[LDA] A15 V3Sn [Pm-3n, #223]: wavenumber of the lowest-lying optical phonon at the Brillouin zone centre (negative if imaginary) = 90.51 cm-1
[PET-OMat-S (machine-learned potential)] Mo8CrW [P-1, #2]: wavenumber of the lowest-lying optical phonon at the Brillouin zone centre (negative if imaginary) = 125.2 cm-1